Simulation summary

Within HISS, hafnium disulphide (HfS2) (#62) is found to have a lowest zone-center optical phonon frequency (negative if imaginary) of 41.14 cm^-1. beta-titanium tribromide (at p = 3 GPa) was studied in rVV10 (remark: without LO-TO splitting), where its maximum zone-center phonon frequency (no LO-TO splitting) equals 285 cm^-1. Within PET-MAD-S 1.6 (machine-learned potential), silver zinc tin sulfide (Ag2ZnSnS4) (#7) (under biaxial strain of -0.75% in the (001) plane) is found to have a lowest zone-center optical phonon frequency (negative if imaginary) of 27.35 cm^-1. Within mBEEF, the Rh-Pt-Al compound RhPtAl2 (#65) is found to have an electronic density of states near the Fermi level (within about 0.2 eV) of 0.305 states/eV per atom, a mean Fermi velocity ⟨vF⟩ of 7.454 10⁵ m/s and a ΔE relative to I4/mmm of 14.00 meV atom⁻¹. WAlSe4 (tungsten aluminum selenide) (#12) was studied in r2SCAN, where its mass density equals 6.703 g/cm³, its nearest-neighbor distance averaged over all atoms equals 2.451 Å, its a-axis length equals 11.46 Å, its unit-cell parameter b equals 7.087 Å, its unit cell dimension c equals 6.487 Å and its conventional unit-cell parameter β equals 97.70 °. CdHgSe2 (Cm) (+0.75% biaxial strain in the (001) plane) was studied in Stillinger-Weber (force field), where its mean atomic volume equals 28.1 Å3/atom. Within PBEsol, CsNa2SbO4 (#121) is found to have a Hill-averaged shear modulus GH of 17.86 GPa, a VRH Young's modulus of 46.46 GPa, a C11 of 78.61 GPa, a C12 of 30.32 GPa and a C13 of 25.90 GPa. Within vdW-DF-cx, Mg2CdO3 (magnesium cadmium oxide) (#164) (under biaxial strain of -1.6% in the (10-10) plane) is found to have a calculated band-gap energy of 2.19 eV. trivanadium silicide (V3Si) (#123) was studied in r2SCAN, where its ρλ figure of merit for basal-plane transport equals 10.93 10⁻¹⁶ Ω m² and its c-axis resistivity–mean free path product equals 10.99 10⁻¹⁶ Ω m². Rb2PbI4 (rubidium lead iodide) (#12) was studied in r2SCAN, where its hole conductivity effective mass (directional harmonic mean) equals 1.345 m_0. In4N2PAs (I-4) was studied in PBEsol, where its lowest zone-center optical phonon frequency (negative if imaginary) equals 68.06 cm^-1. InAlP2 (indium aluminum phosphide) (#160) (under biaxial strain of +3% in the (11-20) plane) was studied in r2SCAN, where its E_strain equals 20.12 meV atom⁻¹ and its mean in-plane stress (negative in compression) equals 4.524 GPa. Within HSE06, the La-Zn-Cd compound LaZnCd (#194) is found to have an E_f of -0.38 eV atom⁻¹. Within HSE06, the Sc-In-Ga-Al compound ScInGaAl (#47) is found to have a lowest zone-center optical phonon frequency (negative if imaginary) of 108.0 cm^-1. PtSe (platinum selenide) (#131) was studied in PET-OMAD-S (machine-learned potential) (remark: without LO-TO splitting), where its maximum zone-center phonon frequency (no LO-TO splitting) equals 279 cm^-1. Within r²SCAN+D3(BJ), AlInSi2S6 (#8) (uniaxial strain ∥ [100]: +1.2%) (remark: without LO-TO splitting) is found to have a maximum zone-center phonon frequency (no LO-TO splitting) of 584 cm^-1. SbAsSSe2 (#12) was studied in SCAN+rVV10 (remark: doubtful: the cell and its end members may not have kept one structure), where its energy relative to the composition-weighted average of Sb2SSe2 and As2SSe2 in their R-3m forms equals 22.96 meV atom⁻¹. Within LDA, VTaGe4 (C2/m) (at 5 GPa) is found to have a mean atomic volume of 14.5 Å3/atom. Within r2SCAN, Co2FeAl (Fm-3m) (+1.5% uniaxial strain along [111]) (remark: without LO-TO splitting) is found to have a maximum zone-center phonon frequency (no LO-TO splitting) of 363 cm^-1. Cu2ZnSnS4 (I-4) was studied in PBEsol (remark: doubtful: the gap is so narrow that the bands may be crossed or inverted), where its calculated band-gap energy equals 0.11 eV. Within r²SCAN+D3(BJ), In2GaAsSb2 (#44) (remark: doubtful: it includes the strain energy of another functional's geometry) is found to have an E_f of -0.23 eV atom⁻¹. Within PBEsol, the Cu-Pd compound CuPd3 (#139) (remark: without LO-TO splitting) is found to have a maximum zone-center phonon frequency (no LO-TO splitting) of 234 cm^-1. Within PET-OMat-S (machine-learned potential), the Sc-Ir-Ga compound ScIrGa2 (#63) (at p = 3 GPa) is found to have a mean atomic volume of 16.7 Å3/atom. LaCuSnS3 (lanthanum copper tin sulfide) (#40) was studied in r2SCAN, where its electron effective mass m* equals 1.18 m_0.